InGaS₂ [P-6m2, #187] / PBE+D3(BJ) / atomic volume: 23.9 A^3/atom